1. monoclinic Pt4Ac3Si2 (space group C2/m): r²SCAN real part of the dielectric constant at a wavelength of 633 nm -6.6, imaginary part of the relative permittivity at 633 nm 14